## loss of one Cl atom from adsorbed MoOCl4 to the Mo(110) surface, leaving MoOCl3* and Cl*, at a chlorine precoverage of 8.0 atoms per nm², periodic surface cell of 1.12 square nanometres
harmonic transition-state theory on r2SCAN+rVV10//rev-vdW-DF2 results
remark: the same calculation in rev-vdW-DF2 missed its lab check on clean surfaces' barriers; the layer rearranges into a higher form than its reference, and a lower one may exist; an adsorbed state may be short-lived; only an estimate, as no saddle converged; may be too fast, as any rise to the separated fragments isn't counted
decadic logarithm of the forward rate coefficient in s⁻¹ at 200 °C: 8.0
decadic logarithm of the forward rate coefficient in s⁻¹ at 300 °C: 9.1
decadic logarithm of the forward rate coefficient in s⁻¹ at 400 °C: 9.9

## the reaction Ru(CH2CHCHCH2)* → Ru(CH2CHCHCH)* + H* on Ru(10-15)
harmonic transition-state theory on optB88-vdW//rev-vdW-DF2 results
remark: the same calculation in rev-vdW-DF2 missed its lab check on barriers
decadic logarithm of the forward rate coefficient in s⁻¹ at 200 °C: 7.1
decadic logarithm of the forward rate coefficient in s⁻¹ at 300 °C: 8.1
decadic logarithm of the forward rate coefficient in s⁻¹ at 400 °C: 8.8
base-10 logarithm of the per-site reverse rate constant in s⁻¹ at 300 °C and unit coverages: 5.6

## elementary step cyclo[CH2CH2CH2CH2CH2CH2CHCH]* → cyclo[CH2CH2CH2CHCH2CH2CHCH]* + H* on the Rh(211) surface
harmonic transition-state theory on RPBE//rev-vdW-DF2 results
decadic logarithm of the forward rate coefficient in s⁻¹ at 200 °C: 2.3
decadic logarithm of the forward rate coefficient in s⁻¹ at 300 °C: 4.0
decadic logarithm of the forward rate coefficient in s⁻¹ at 400 °C: 5.2
base-10 logarithm of the per-site reverse rate constant in s⁻¹ at 300 °C and unit coverages: 9.5
base-10 logarithm of the reactive sticking coefficient at 300 °C: -7.1

## reaction Ir(cyclo[CCH2CH2CHCHCH2CH2CH])* → Ir* + cyclo[CCH2CH2CHCHCH2CH2CH]* on Ir(111) precovered with 3.9 O per nm², periodic surface cell of 1.03 square nanometres
harmonic transition-state theory on RPBE//rev-vdW-DF2 results
remark: the saddle has no imaginary mode on a rigid slab; the layer rearranges into a higher form than its reference, and a lower one may exist; the barrier may be too low, as DFT didn't follow the whole path; DFT didn't follow the whole path
decadic logarithm of the forward rate coefficient in s⁻¹ at 200 °C: -8.3
decadic logarithm of the forward rate coefficient in s⁻¹ at 300 °C: -4.5
decadic logarithm of the forward rate coefficient in s⁻¹ at 400 °C: -1.9
base-10 logarithm of the per-site reverse rate constant in s⁻¹ at 300 °C and unit coverages: 4.2